Simulation summary

Crystal & Case & Functional & Remark & Result \\
\hline
NO adsorbed on Ru(0001), with a full layer of H in fcc hollows & coverage 0.99 per nm², intact & r²SCAN+rVV10 & a bond of the surface opens & net Bader charge of the adsorbate -0.57 e; change in work function on adsorption (ΔΦ) 0.21 eV; absolute Hirshfeld spin moment of the adsorbate 0.00 μ_B \\
CHF3 adsorbed on TiN(111), with a full layer of O in the places of the next N, and H on one O in three & coverage 1.08 per nm², intact & r²SCAN+rVV10 & an idealized termination & net Bader charge of the adsorbate -0.01 e; change in work function on adsorption (ΔΦ) 0.45 eV \\
Al(CH3) adsorbed on Mo(110) & - & rev-vdW-DF2 & - & net Bader charge of the adsorbate 0.49 e; ΔΦ_ads at an area of 1.12 nm² per adsorbate -0.08 eV; wavenumber of the stiffest harmonic adsorbate mode 3018 cm⁻¹ \\
NH3 on the bare copper (111) surface & intact molecule, surface coverage 1.14 nm^-2 & r²SCAN+rVV10 & - & net Bader charge of the adsorbate 0.10 e; change in work function on adsorption (ΔΦ) -1.03 eV \\
atomic O adsorbed on α-cristobalite SiO2(101) with 4.9 F per nm² & at an adsorbate coverage of 0.61 per square nanometre & r²SCAN+rVV10 & a bond of the surface opens & net Bader charge of the adsorbate -0.83 e; vacuum level shift upon adsorption 0.04 eV; absolute Hirshfeld spin moment of the adsorbate 0.00 μ_B \\
SiH3(NiPr2) on mono-Cl-terminated Si(100)-(2×1), both dimer atoms carrying one Cl each & intact molecule, surface coverage 0.85 nm^-2 & r²SCAN+rVV10 & - & net Bader charge of the adsorbate 0.02 e; vacuum level shift upon adsorption -0.18 eV \\
clean RuAl(110) with adsorbed MoO2Cl2 & intact molecule, surface coverage 1.00 nm^-2 & r²SCAN+rVV10 & partly dissociated, with a bond stretched by over 18%; at best metastable, as a reacted form is lower in r2SCAN+rVV10 & net Bader charge of the adsorbate -1.44 e; change in work function on adsorption (ΔΦ) 0.13 eV \\
CoCp2 adsorbed on hydroxylated monoclinic HfO2(-111), with 2.3 terminal OH and 2.3 bridging OH per nm² & intact molecule, surface coverage 0.76 nm^-2 & r²SCAN+rVV10 & - & net Bader charge of the adsorbate 0.10 e; vacuum level shift upon adsorption -0.61 eV; absolute Hirshfeld spin moment of the adsorbate 0.94 μ_B \\